{"compound": "monoclinic Ir7Al3", "space_group": "#12", "system": "+2% biaxial strain in the (010) plane", "method": "r²SCAN", "strain normal to the (010) plane [%]": -2.056}
{"compound": "monoclinic Ba3SrCu4O8", "space_group": "#8", "system": "+3% biaxial strain in the (010) plane", "method": "r²SCAN", "strain normal to the (010) plane [%]": -1.837}